DFT results

[PBEsol] half-Heusler HfPtGe (F-43m): low-frequency dielectric constant = 20
[PET-MAD-S 1.6 (machine-learned potential)] W2CSi (P-6m2), (11-20) surface, 5.9 Å film: E_surf = 3.1 J m-2
[r2SCAN] chalcopyrite CuInSe2(110), 8.3 Å thick film: calculated bandgap = 0.8 eV; vs experiment: bulk CuInSe2 (I-42d): band gap = 1.04 eV (298 K)
[r2SCAN] rhombohedral Ti3N2 (R-3c, #167): density of states within about 0.2 eV of the Fermi energy = 0.405 states/eV per atom
[PBE] cubic Ba2ZrTiO6 (Fm-3m, #225): compression modulus = 156 GPa
[HSE06@PBE] monoclinic Li3Al2GaO6(010) (C2/m, #12), 12.8 Å thick film: calculated direct gap E_g,dir = 5.173 eV
[MACE-MPA-0+D3(BJ) (machine-learned potential)] CaMg7Si4 (P-43m): speed of sound (shear waves, polycrystal) = 3.980 km s⁻¹, elastic-constant Debye temperature T_D = 474.9 K
[PBE] hexagonal BN (P-6m2, #187), two-dimensional crystal, 1L: hole effective mass m_h* harmonically averaged over directions = 0.628 mₑ
[LDA] hexagonal WSeTe (P-6m2, #187), neutral W-site vacancy (V_W) (next to 6 Te), 24-atom cell, chemical potentials of the pure elements (remark: doubtful: it includes the strain energy of another functional's geometry): E_form = 2.3 eV
[PBEsol] trigonal GeSi15 (P3m1, #156), B-on-Si substitution (B_Si) (site 1 of 15), substitution level 1/45: energy of substitution = 0.7 eV
[PBEsol] monoclinic HfTiGeSi3 (C2, #5): mean atomic volume = 15 Å³/atom
[r2SCAN] orthorhombic Ti2TaVSi8 (C222, #21) (remark: doubtful: it includes the strain energy of another functional's geometry): alloy formation enthalpy from the F222 parent compounds TiVSi4 and TiTaSi4 = 2.213 meV/atom
[LAK] triclinic Pt4S4Se3Te (P1, #1): density of states within about 0.4 eV of the Fermi energy = 0.125 states/eV per atom
[PBE] monoclinic In4AlGaPAs5 (Cm, #8): formation enthalpy = -0.3 eV/atom
[LDA] TiWTe3S, two-dimensional crystal: density of states within about 0.4 eV of the Fermi energy = 0.582 states/eV per atom
[PBE] rhombohedral NaAgClBr (R3m, #160), Pb-on-Ag substitution (Pb_Ag), 25% Pb-doped: a-axis length = 4.231 Å, lattice parameter c = 21.02 Å, average distance from the dopant site to its 6 nearest neighbors = 3.053 Å, ΔV_atom/V_atom = 11.37 %